Computed values

1. CuFePdPt (F-43m): HSE12s density of states within about 0.2 eV of the Fermi level 0.416 states/eV per atom, spin polarisation near the Fermi level -50.14 %, largest spin moment on one atom 3.948 μB
2. C<sub>3</sub>Ge<sub>2</sub>Si<sub>4</sub>Zr (Imm2): LDA density of states within about 0.2 eV of the Fermi level 0.265 states/eV per atom
3. Co<sub>3</sub>Cr<sub>2</sub>Mn (C2/m), same cell size and shape as MnPt<sub>2</sub>Co<sub>3</sub>: HISS (remark: doubtful: the cell isn't fully relaxed) density of states within about 0.2 eV of the Fermi level 0.361 states/eV per atom, spin polarisation near the Fermi level -26.20 %, largest spin moment on one atom 4.327 μB
4. AlMo<sub>5</sub>Ti (Fmm2): r2SCAN-L density of states within about 0.2 eV of the Fermi level 0.724 states/eV per atom
5. HfNi4S4 (I-42m), -0.5% biaxial strain in the (110) plane: HSE density of states within about 0.2 eV of the Fermi level 0.580 states/eV per atom, energy relative to the unstrained cell 0.201 meV/atom, mean in-plane stress, positive in tension -0.399 GPa
6. CrSeS (P3m1), on the lattice of VSeS: rev-vdW-DF2 density of states within about 0.2 eV of the Fermi level 0.726 states/eV per atom, mean Fermi velocity 2.413 10⁵ m/s, spin polarisation near the Fermi level 80.67 %, shear modulus (Hill average) 20.52 GPa, Young's modulus (Hill average) 52.82 GPa, elastic constant C11 119.8 GPa
7. Ta2Se (P4/nmm): BEEF-vdW density of states within about 0.2 eV of the Fermi level 0.717 states/eV per atom
8. Co2HfGe2 (I4/mmm): MN12-SX density of states within about 0.2 eV of the Fermi level 0.284 states/eV per atom
9. CoHfInTi (P4mm): r²SCAN density of states within about 0.2 eV of the Fermi level 0.824 states/eV per atom, mean Fermi velocity 2.576 10⁵ m/s, spin polarisation near the Fermi level 8.93 %, largest spin moment on one atom 1.266 μB
10. HfInPd<sub>2</sub> (P4/mmm), +0.8% equibiaxial strain in (001): MS-B86bl density of states within about 0.2 eV of the Fermi level 0.492 states/eV per atom, mean Fermi velocity 4.184 10⁵ m/s, energy relative to the unstrained cell 1.329 meV/atom, mean in-plane stress, positive in tension 1.474 GPa
11. Y3Ni4Zn2 (C2/m): mBEEF density of states within about 0.2 eV of the Fermi level 0.558 states/eV per atom
12. GaGeIn<sub>2</sub>Zn<sub>2</sub> (P1), +0.8% equibiaxial strain in (001): HISS+SOC density of states within about 0.2 eV of the Fermi level 0.290 states/eV per atom
13. Ni<sub>2</sub>P<sub>2</sub>U (P4/nmm): LDA density of states within about 0.2 eV of the Fermi level 1.623 states/eV per atom, spin polarisation near the Fermi level 62.40 %, largest spin moment on one atom 1.502 μB
14. ordered AgPdSb<sub>0.5</sub>As<sub>0.5</sub> (P4mm), same cell size and shape as Rh<sub>2</sub>Pd<sub>2</sub>SbAs: BLYP density of states within about 0.2 eV of the Fermi level 0.373 states/eV per atom
15. CoMoRu<sub>3</sub>Ti<sub>3</sub> (P4mm), +3% equibiaxial strain in (100): r²SCAN density of states within about 0.2 eV of the Fermi level 0.466 states/eV per atom, spin polarisation near the Fermi level 0.14 %, largest spin moment on one atom 1.708 μB
16. Ag<sub>2</sub>AuIn (P4/mmm), same cell size and shape as Ni<sub>2</sub>AuIn: GGA-PBEsol density of states within about 0.2 eV of the Fermi level 0.245 states/eV per atom, mean Fermi velocity 12.94 10⁵ m/s, shear modulus (Hill average) 51.17 GPa, Young's modulus (Hill average) 146.4 GPa, elastic constant C11 441.0 GPa, elastic constant C12 272.6 GPa
17. F<sub>5</sub>Fr<sub>2</sub>Pt (P4/mmm): r²SCAN density of states within about 0.2 eV of the Fermi level 0.062 states/eV per atom
18. IrMg<sub>2</sub>O<sub>4</sub> (P2/m): optB88-vdW density of states within about 0.2 eV of the Fermi level 0.578 states/eV per atom, spin polarisation near the Fermi level -28.52 %, largest spin moment on one atom 0.336 μB
19. SSe<sub>3</sub>TaV (P3m1): LDA (VWN) density of states within about 0.2 eV of the Fermi level 0.647 states/eV per atom, spin polarisation near the Fermi level -1.62 %, largest spin moment on one atom 0.178 μB
20. Bi<sub>4</sub>Hf<sub>5</sub> (I4/m): HSE density of states within about 0.2 eV of the Fermi level 0.724 states/eV per atom
21. CaZn (Pnma): HSE density of states within about 0.2 eV of the Fermi level 0.576 states/eV per atom
22. Al<sub>3</sub>Cu<sub>5</sub> (P3m1): AM05+SOC (remark: doubtful) density of states within about 0.2 eV of the Fermi level 0.336 states/eV per atom
23. Ca<sub>2</sub>Ge<sub>3</sub>InIr<sub>4</sub> (P-4m2), -3.6% strain along [001], no Poisson relaxation: r²SCAN (remark: doubtful) density of states within about 0.2 eV of the Fermi level 0.406 states/eV per atom, energy relative to the unstrained cell 15.98 meV/atom
24. Al<sub>2</sub>BaO<sub>6</sub>Sn (P4/mmm): LDA density of states within about 0.2 eV of the Fermi level 0.234 states/eV per atom